First-principles data

monoclinic Bi₄MnTe₇ [C2/m] by r2SCAN+rVV10 -> incompressibility 32 GPa